First-principles data

Co6UGe6 (P6/mmm, no. 191), +0.8% uniaxial strain along [11-20] by MACE-MPA-0 (machine-learned potential) -> average volume per atom 14 Å3/atom